Computed values

When the recoil ejection of OH from the surface of aminated monoclinic HfO2(001), with 3.8 bridging NH2 and 3.8 bridging OH per nm² (OH with 2 O-Hf bonds to the surface given 8.422 eV of translational energy straight out along the normal, its O starting 1.69 Å under the highest atom, single run in a 1.06 nm² cell at 0 K) is calculated with r²SCAN molecular dynamics, the kinetic energy of the OH centre-of-mass motion normal to the surface after 5.57 fs is 7.73 eV, the kinetic energy of the OH centre-of-mass motion normal to the surface after 11.5 fs is 6.22 eV, the kinetic energy of the OH centre-of-mass motion normal to the surface after 18.05 fs is 4.80 eV, the kinetic energy of the OH centre-of-mass motion normal to the surface after 24.18 fs is 3.88 eV, the kinetic energy of the OH centre-of-mass motion normal to the surface after 32.19 fs is 3.00 eV and the kinetic energy of the OH centre-of-mass motion normal to the surface after 41.8 fs is 2.29 eV.